Relaxed structures from a DFT study of these cases:
- solid Cr(C12H18)(CO)3 (C12H18 has SMILES Cc1c(C)c(C)c(C)c(C)c1C); molecular crystal
- gaseous Cr(C12H18)(CO)3 (C12H18 has SMILES Cc1c(C)c(C)c(C)c(C)c1C)

They can include metastable forms, forms that only their symmetry keeps from distorting, and reference structures, such as a clean host or a free molecule. Many lattices were held, and may come from another functional.

The crystal (Cr(C12H18)(CO)3), relaxed in rev-vdW-DF2 with the lattice free:
{"group": "Pbca", "cell": {"a": 13.165, "b": 15.091, "c": 13.551}, "sites": [["C", "8c", 0.087, 0.7201, 0.2038], ["C", "8c", 0.0872, 0.7227, 0.4257], ["C", "8c", 0.1036, 0.637, 0.2632], ["C", "8c", 0.104, 0.5544, 0.0999], ["C", "8c", 0.1058, 0.6387, 0.3682], ["C", "8c", 0.1159, 0.5547, 0.2108], ["C", "8c", 0.1242, 0.5578, 0.4217], ["C", "8c", 0.1283, 0.5594, 0.5331], ["C", "8c", 0.1355, 0.0245, 0.7638], ["C", "8c", 0.1373, 0.0232, 0.8699], ["C", "8c", 0.1492, 0.1101, 0.9236], ["C", "8c", 0.1522, 0.1115, 0.712], ["C", "8c", 0.1536, 0.5087, 0.8083], ["C", "8c", 0.1776, 0.1343, 0.4061], ["C", "8c", 0.1826, 0.1381, 0.2189], ["Cr", "8c", 0.2497, 0.5764, 0.3129], ["H", "8c", 0.0057, 0.7274, 0.1852], ["H", "8c", 0.0227, 0.7134, 0.4764], ["H", "8c", 0.0356, 0.5919, 0.0788], ["H", "8c", 0.0539, 0.5418, 0.5653], ["H", "8c", 0.0682, 0.721, 0.8784], ["H", "8c", 0.0802, 0.1485, 0.7064], ["H", "8c", 0.0955, 0.013, 0.5707], ["H", "8c", 0.0966, 0.1595, 0.8926], ["H", "8c", 0.111, 0.72, 0.7431], ["H", "8c", 0.1293, 0.7174, 0.134], ["H", "8c", 0.1327, 0.1047, 0.0025], ["H", "8c", 0.1487, 0.6252, 0.5613], ["H", "8c", 0.154, 0.7412, 0.4702], ["H", "8c", 0.1687, 0.5859, 0.0621], ["H", "8c", 0.1812, 0.1031, 0.6369], ["H", "8c", 0.184, 0.5119, 0.5621], ["H", "8c", 0.2063, 0.1535, 0.7522], ["H", "8c", 0.2262, 0.138, 0.9157], ["O", "8c", 0.093, 0.5663, 0.8058], ["O", "8c", 0.1312, 0.1724, 0.4675], ["O", "8c", 0.1393, 0.1783, 0.1572]]}

A free molecule (15 C, 1 Cr, 18 H and 3 O atoms), relaxed in rev-vdW-DF2:
37
pbc="F F F"
H 3.199 -1.524 -0.738
H 2.056 -2.749 -0.157
H 2.063 -2.274 -1.867
H 0.442 -1.002 -3.51
H -1.201 -1.344 -2.93
H 0.125 -2.405 -2.461
H 2.226 -0.109 2.625
H 2.723 -1.416 1.552
H 3.418 0.205 1.34
H -1.388 0.975 -3.198
H -2.643 0.239 -2.184
H -2.246 1.96 -2.006
H 0.756 3.089 1.729
H 0.003 1.932 2.842
H 1.748 1.862 2.527
H -2.505 2.363 -0.032
H -1.136 3.493 -0.172
H -1.536 2.747 1.389
O -3.042 -2.19 -0.556
O 0.188 -3.154 2.092
O -2.368 0.178 2.953
C -2.134 -1.627 -0.068
C -0.197 -2.198 1.528
C -1.737 -0.199 2.037
C 2.169 -1.896 -0.845
C -0.143 -1.358 -2.644
C 2.493 -0.345 1.588
C -1.818 0.969 -2.185
C 0.773 2.04 2.062
C -1.482 2.562 0.31
C 1.188 -0.787 -0.548
C 0.112 -0.5 -1.43
C 1.38 0.011 0.634
C -0.748 0.626 -1.174
C 0.532 1.123 0.887
C -0.557 1.413 -0.007
Cr -0.716 -0.708 0.615

A free molecule (15 C, 1 Cr, 18 H and 3 O atoms), relaxed in rev-vdW-DF2:
37
pbc="F F F"
H -2.391 2.455 -0.269
H -2.492 2.128 1.472
H -1.291 3.272 0.857
H -2.006 0.1 3.079
H -2.336 -1.363 2.127
H -3.031 0.177 1.625
H -0.517 3.122 -1.35
H 1.024 3.488 -0.547
H 0.992 2.567 -2.071
H -0.258 -1.98 3.02
H -0.784 -2.929 1.618
H 0.94 -2.815 2.024
H 3.545 0.462 -0.571
H 2.723 0.079 -2.095
H 2.759 1.749 -1.495
H 1.918 -2.85 0.245
H 3.095 -1.729 0.971
H 2.847 -1.765 -0.787
O -2.627 -2.641 -0.694
O -2.246 1.031 -2.873
O 0.823 -1.95 -3.143
C -1.822 -1.795 -0.816
C -1.586 0.408 -2.127
C 0.253 -1.387 -2.284
C -1.797 2.317 0.648
C -2.135 -0.288 2.053
C 0.474 2.717 -1.116
C 0.003 -2.252 1.986
C 2.666 0.702 -1.189
C 2.334 -1.838 0.179
C -0.775 1.213 0.508
C -0.912 -0.012 1.214
C 0.374 1.434 -0.33
C 0.127 -1.006 1.141
C 1.401 0.455 -0.402
C 1.26 -0.786 0.314
Cr -0.555 -0.488 -0.92
